Simulation summary

compound & symmetry & theory & remark & enthalpy of mixing ΔH$_{mix}$ with respect to pure Fm$\bar{3}$m iron and Fm$\bar{3}$m cobalt [meV atom⁻¹] \\
\hline
FeCo3 & Pm-3m & r2SCAN & doubtful: the cell and its end members may not have kept one structure & -203.0 \\